DFT results

Formula & Space group & System & Theory & Result \\
\hline
trigonal Al₂Ti₄CN & #164 & 1 + 1 superlattice & PBEsol & D(E) averaged from about 0.4 eV below to about 0.4 eV above E_F 0.435 states/eV per atom \\
tetragonal Fe₂CaSrO₄ & #123 & 1 + 1 superlattice & PBE & D(E) averaged from about 0.4 eV below to about 0.4 eV above E_F 0.448 states/eV per atom; spin polarisation of the electronic states near the Fermi level -57.28 %; largest local magnetic moment (spin contribution) 2.630 Bohr magnetons \\